First-principles data

the aqueous half-reaction [Co(C5H7O2)(H2O)4]²⁺ + e⁻ ⇌ [Co(C5H7O2)(H2O)4]⁺, ligand, in any protonation state: acetylacetonate by PBE0-D3(BJ)/SMD//B3LYP-D4 with no outer waters and a literature proton hydration energy (remark: the same calculation in ωB97M-V/SMD missed its lab check; the method's mean absolute error on like measurements is 0.38 V) → standard reduction potential vs SHE 1.88 V
aqueous [MoOF(OH)₃(H₂O)]⁻/[MoF(OH)₅]²⁻ couple by PBE0-D3(BJ)/SMD//B3LYP-D4 with no outer waters and a literature proton hydration energy (remark: the same calculation in ωB97M-V/SMD missed its lab check; the method's mean absolute error on like measurements is 0.38 V) → standard reduction potential vs SHE -1.43 V
the aqueous half-reaction [Sn(C2O4)(OH)3(H2O)]⁻ + 2 H⁺ + 2 e⁻ ⇌ [Sn(C2O4)(OH)(H2O)]⁻ + 2 H2O, ligand, in any protonation state: oxalate by PBE0-D3(BJ)/SMD//B3LYP-D4 with 12 explicit outer waters (remark: the method's mean absolute error on like measurements is 0.19 V) → standard reduction potential vs SHE 0.19 V
the aqueous half-reaction [TiF3(OH)(H2O)2] + H⁺ + e⁻ ⇌ [TiF3(H2O)3] by ωB97M-V/C-PCM//B3LYP-D4 with no outer waters (remark: the same calculation in ωB97M-V/SMD missed its lab check) → standard reduction potential vs SHE -0.11 V